Calculated properties

Formula; System; Functional; Remark; Reaction energy (each species adsorbed separately) [eV]
N2H4* → 2 NH2* on O-precovered Ru(0001) (11.8 O/nm²); 1.02 nm² of surface per periodic cell; rev-vdW-DF2; not checked against measurements; -0.85
decomposition of adsorbed CNH to adsorbed NH and adsorbed atomic carbon on the Mo(110) surface; -; rev-vdW-DF2; not checked against measurements; -1.06